Calculated properties

crystal & system & theory & heat of solution of V [eV] & heat of solution of V at saturation [eV] & change of volume by one atom of V [Å³] \\
\hline
B19 IrMo & dilute V impurity & r²SCAN & -0.52 & 0.28 & -1.6 \\